compound & symmetry & method & calculated smallest direct gap [eV] \\
\hline
Sr$_{2}$ScSbO$_{6}$ & C2/m & DD-RSH-CAM+SOC & 7.545 \\
alpha-NSe & - & HSE06+D3(BJ) & 2.917 \\